Computed values

formula; space group; system; method; result
Ga2 O3; -; (0001)-cut slab, t ≈ 9 Å, outermost Ga atoms replaced with Y; PBE; "average distance from each atom to its closest neighbor 1.942 Å; nearest-neighbour separation between a substitutional atom and the host film 2.048 Å"
(001)-oriented Nb1 Ni1 O4 surface; P2/c; d_slab = 9.9 Å; r2SCAN; "average distance from each atom to its closest neighbor 1.859 Å; slab thickness d between the centres of the outermost atoms 9.523 Å; minimum atomic pair distance r_min 1.823 Å"